Calculations on nickel impurity atoms dissolved in titanium(III) nitride in Fm-3m, No. 225 (rich limits from the elemental reference phases or the onset of spontaneous vacancy formation, neglecting secondary compound phases) with r2SCAN meta-GGA (remark: not checked against measurements) yield an equilibrium activation energy for diffusion by the interstitial mechanism, relative to its most stable site (Ti-rich limit) of 4.73 eV and an equilibrium activation energy for diffusion by the interstitial mechanism, relative to its most stable site (N-rich limit) of 6.22 eV.
With RPBE on r2SCAN geometries, we obtain for molybdenum impurity atoms dissolved in tantalum(IV) carbide in Fm-3m, No. 225 (rich limits from the elemental reference phases or the onset of spontaneous vacancy formation, neglecting secondary compound phases) (remark: not checked against measurements) an equilibrium activation energy for diffusion by the interstitial mechanism, relative to its most stable site (Ta-rich limit) of 10.30 eV and an equilibrium activation energy for diffusion by the interstitial mechanism, relative to its most stable site (C-rich limit) of 10.72 eV.
Calculations on cobalt impurity atoms dissolved in titanium diboride in P6/mmm, No. 191 (rich limits from the elemental reference phases or the onset of spontaneous vacancy formation, neglecting secondary compound phases) with optB86b-vdW on r2SCAN geometries (remark: not checked against measurements; may not be converged with the cell's size; this route is in doubt) yield an equilibrium activation energy for diffusion by the interstitial mechanism, relative to its most stable site (Ti-rich limit) of 4.97 eV and an equilibrium activation energy for diffusion by the interstitial mechanism, relative to its most stable site (B-rich limit) of 5.98 eV.
With r2SCAN meta-GGA, we obtain for dissolved Ru in Ti2N in P42/mnm (rich limits set by the pure elements or spontaneous vacancies, ignoring other compounds) (remark: not checked against measurements; a lower, disordered structure isn't counted; this route is in doubt) an equilibrium activation energy for diffusion by the interstitial mechanism, relative to its most stable site (Ti-rich limit) of 2.62 eV and an equilibrium activation energy for diffusion by the interstitial mechanism, relative to its most stable site (N-rich limit) of 4.82 eV.
Calculations on dissolved Cu in TaN in P-6m2 (rich limits set by the pure elements or spontaneous vacancies, ignoring other compounds) with PBEsol on r2SCAN geometries (remark: not checked against measurements; this route is in doubt) yield an equilibrium activation energy for diffusion by the interstitial mechanism, relative to its most stable site (Ta-rich limit) of 7.63 eV and an equilibrium activation energy for diffusion by the interstitial mechanism, relative to its most stable site (N-rich limit) of 10.30 eV.
With optB86b-vdW on r2SCAN geometries, we obtain for ruthenium impurity atoms dissolved in tantalum heminitride in P-31m, No. 162 (rich limits from the elemental reference phases or the onset of spontaneous vacancy formation, neglecting secondary compound phases) (remark: not checked against measurements; a lower, disordered structure isn't counted; this route is in doubt) an equilibrium activation energy for diffusion by the interstitial mechanism, relative to its most stable site (Ta-rich limit) of 5.02 eV and an equilibrium activation energy for diffusion by the interstitial mechanism, relative to its most stable site (N-rich limit) of 6.57 eV.